Al2PAs in Pmn21, +1.6% biaxial strain in the (001) plane, other dimensions held; GGA-PBEsol; average nearest-neighbor distance: 2.416 Å; minimum distance from Al to its nearest neighbors: 2.397 Å; maximum distance from Al to its first-shell neighbors: 2.483 Å
TaBa2ScO6 in P4/mmm, P4/mmm-ordered, unlike-pair fraction 67%; r²SCAN; m_e*: 0.63 mₑ
SiSe2 in I-42d, fixed SiS2 cell; GGA-PBEsol (remark: doubtful); mean high-frequency relative permittivity: 8.464; n_avg (long-wavelength limit, mean over directions): 2.909
Ga6NP2As3 in P3m1; MACE-MPA-0 (machine-learned potential) (remark: without LO-TO splitting); ω_max(Γ): 528 cm^-1
LaRh3Si2 in P6/mmm; vdW-DF (remark: without LO-TO splitting); ω_max(Γ): 366 cm^-1
hcp Ir in P63/mmc, at 20 GPa; WC; near-Fermi-level density of states (DOS, window half-width ≈ 0.2 eV): 1.081 states/eV per atom
epsilon-InSe in P-6m2; MACE-MPA-0+D3(BJ) (machine-learned potential); volume: 30 Å³/atom
ordered CsGeCl2.5Br0.5 in Cmmm; GGA-PBEsol; m_e*: 0.10 mₑ
PbTiPBr, free-standing 2D crystal, fixed ZrPbPBr cell; LDA; total magnetic moment per atom: 0.0 μB per atom
ordered Ta0.25Nb0.75P in C2, -1.5% (001) biaxial strain; GGA-PBEsol; minimum optical phonon frequency ω_min at the Γ point (imaginary modes negative): 143.0 cm^-1
Mo3Ta2ZrC6 in P2/m; GGA-PBEsol; enthalpy of formation: -0.3 eV/atom
Co5Ru in P2/m, +1% [010] uniaxial strain; LDA; total magnetic moment per atom: 1.2 μB per atom
CaBa2TeO6 in I4/m; LDA (remark: doubtful); average nearest-neighbor distance: 2.136 Å; unit-cell edge length c: 8.315 Å; average distance from the Te site to its 6 nearest neighbors: 1.927 Å
CuGe2SnO5 in P3m1, +1% (0001) biaxial strain; rev-vdW-DF2; near-Fermi-level density of states (DOS, window half-width ≈ 0.2 eV): 0.260 states/eV per atom; spin polarization near the Fermi level: -35.01 %; largest single-site spin moment (m_max): 0.139 μB; strain energy per atom: 2.082 meV atom⁻¹; half-trace of the in-plane stress tensor (compression negative): 2.339 GPa
Cs2HfF6 in Fm-3m, at 5 GPa; HSE06@PBE; theoretical energy band gap: 10.2 eV
ordered Si0.5Ge0.5O2 in Cmmm; r2SCAN+D3(BJ); theoretical energy band gap: 4.2 eV
In2AsSb in P3m1; SCAN (remark: doubtful: it includes the strain energy of another functional's geometry); enthalpy of formation: -0.2 eV/atom
W in Im-3m, +2% biaxial strain in the (001) plane; GGA-PBEsol; ρ_calc: 18.96 g/cm³; average nearest-neighbor distance: 2.756 Å; minimum distance from W to its nearest neighbors: 2.756 Å; maximum distance from W to its first-shell neighbors: 2.756 Å; perpendicular strain ε_⊥ along the (001) normal: -1.579 %; vs observed: unstrained W (bcc, Im-3m): density = 19.3 g/cm³ (wire)
MgO in Fm-3m, +1.5% biaxial strain in the (111) plane; GGA-PBE; strain energy per atom: 4.847 meV atom⁻¹; half-trace of the in-plane stress tensor (compression negative): 5.281 GPa
AlZnScO4 in R3m, -0.75% (0001) biaxial strain; LDA; volume: 10 Å³/atom
Ag; rVV10; average Fermi velocity: 13.85 10⁵ m/s; Voigt–Reuss–Hill shear modulus: 26.78 GPa; polycrystalline Young's modulus (Hill): 73.30 GPa; elastic stiffness coefficient c11: 111.9 GPa; elastic stiffness coefficient c12: 83.62 GPa; elastic stiffness coefficient c44: 40.97 GPa; vs observed: shear modulus = 30.3 GPa (293 K, isotropic aggregate), Young's modulus = 75.8 GPa (fcc), C11 = 122 GPa (fcc), C12 = 89.7 GPa (fcc, single crystal, 298 K), C44 = 46 GPa (single crystal, 300 K)
Ge2SiN4 in P21/m, +2% [001] uniaxial strain; GGA-PBE; strain energy per atom: 3.446 meV atom⁻¹; uniaxial normal stress (compression negative): 4.709 GPa
LuTe in P63/mmc; GGA-PBEsol; ρ_calc: 9.536 g/cm³; average nearest-neighbor distance: 2.993 Å; cell length a: 3.992 Å; unit-cell edge length c: 7.634 Å; minimum pair distance r_min around Lu sites: 2.993 Å
Sr2ZrGeO6 in C2/m; GGA-PBE; m_e*: 0.46 mₑ
ordered Hf0.5Zr0.5O2 in P-4m2; GGA-PBEsol; enthalpy of formation: -3.5 eV/atom
ordered Hf0.4Zr0.4Ti0.2N in I4mm, +1.2% [001]/[110] shear strain; PET-OMAD-S (machine-learned potential); strain energy per atom: 0.552 meV atom⁻¹; shearing stress: 1.305 GPa
MnP-type NiSi; LDA; enthalpy of formation: -0.6 eV/atom; vs observed: formation enthalpy = -83.9 kJ/mol, or -0.435 eV/atom (298 K)
WTa3C4 in P-1, C2/m-ordered, unlike-pair fraction 42%; PW91; near-Fermi-level density of states (DOS, window half-width ≈ 0.4 eV): 0.324 states/eV per atom
NiAs-type CuSn, +0.5% [0001] uniaxial strain; LAK; near-Fermi-level density of states (DOS, window half-width ≈ 0.2 eV): 0.288 states/eV per atom; average Fermi velocity: 11.77 10⁵ m/s
LiBr, free-standing 2D crystal, in-plane ε_xx = ε_yy = +0.8%; GGA-PBEsol; average nearest-neighbor distance: 2.532 Å; separation of the outermost nuclei along the surface normal: 3.055 Å; minimum distance from Li to its nearest neighbors: 2.532 Å; maximum distance from Li to its first-shell neighbors: 2.595 Å
Ni5Pd3 in I4/mmm, -1% biaxial strain in the (001) plane; GGA-PBE; near-Fermi-level density of states (DOS, window half-width ≈ 0.2 eV): 1.642 states/eV per atom; spin polarization near the Fermi level: -80.16 %; largest single-site spin moment (m_max): 0.856 μB; strain energy per atom: 2.000 meV atom⁻¹; half-trace of the in-plane stress tensor (compression negative): -2.223 GPa
ZrNbO4 in P-4m2, under biaxial strain of +2.4% in the (001) plane, other dimensions fixed; GGA-PBEsol (remark: doubtful: the average over energy may be far from the value at the Fermi level itself, and can even change the other way); near-Fermi-level density of states (DOS, window half-width ≈ 0.2 eV): 0.634 states/eV per atom